alpha-alumina (space group R-3c), Zr_Al-F_O complex, charge -1, spin 1/2, about C1 symmetry, nucleus: Al with 1 F at 1.73 Å and 5 O at 1.88 to 1.98 Å, 3.1 Å from the atom with the most spin by DD-PBE0 on HSE06 geometries (remark: the isotropic part lacks core polarization) -> isotropic ²⁷Al hyperfine coupling a 12.6 MHz, axial ²⁷Al hyperfine coupling b (A∥ = a + 2b) 2.97 MHz
wurtzite aluminum nitride (space group P63mc), S_N-Ge_Al complex, charge -1, spin 1/2, about Cs symmetry, nucleus: Al with 4 N at 1.89 to 1.92 Å and 1 Ge at 2.58 Å, 2.58 Å from the atom with the most spin, mean of 2 alike by DD-PBE0 on HSE06 geometries (remark: the isotropic part lacks core polarization) -> isotropic ²⁷Al hyperfine coupling a 3.57 MHz, axial ²⁷Al hyperfine coupling b (A∥ = a + 2b) 5.77 MHz